Computed values

## monolayer boron phosphide on a polar monolayer of α-In2Se3-type Ga2Se3, 2×2 on √3×√3 cells, rotated by 30°, the polar layer strained to fit, the polar layer's dipole away from boron phosphide, which lies on its sixfold side
HSE06 on r2SCAN+rVV10 geometries results
remark: not checked against measurements
valence band offset (boron phosphide's edge minus the polar layer's): 0.805 eV
valence band edge of boron phosphide relative to the vacuum below the polar layer: -4.252 eV
conduction band offset (boron phosphide's edge minus the polar layer's): 0.882 eV
conduction band edge of boron phosphide relative to the vacuum below the polar layer: -2.338 eV

## SnS2/Al2Se3 heterobilayer with polar α-In2Se3-type Al2Se3, 1×1-on-1×1 heterostructure, misfit strain in the polar layer, its tetrahedral side in contact, its dipole directed toward SnS2
rev-vdW-DF2 results
remark: not checked against measurements; rough, as the gap is nearly or fully closed
valence band offset (SnS2 VBM minus polar-layer VBM): -1.489 eV
valence band maximum of SnS2 relative to the vacuum level below the polar layer: -7.896 eV
conduction band discontinuity, E_c(SnS2) − E_c(polar layer): -1.588 eV
E_CB of SnS2 on the vacuum scale (zero in the vacuum beneath the polar layer): -6.415 eV